With r²SCAN, we obtain for vacancy-mediated lithium diffusion in Al in Fm-3m, No. 225 (on the Al sublattice, in a pair with one Al vacancy) a transition-state lithium magnetic moment of 0 Bohr magnetons, a relaxation volume at the saddle point of 0.6 Å3 and a shortest Li-Al interatomic distance at the saddle point of 2.77 Å.
With r²SCAN, we obtain for Li migration by the vacancy mechanism in Ti2AlN in P63/mmc (on Al's site, paired with a vacancy of Al) a transition-state lithium magnetic moment of 0 Bohr magnetons, a relaxation volume at the saddle point of 4.8 Å3, a shortest Li-Ti interatomic distance at the saddle point of 2.84 Å and a shortest Li-Al interatomic distance at the saddle point of 2.91 Å.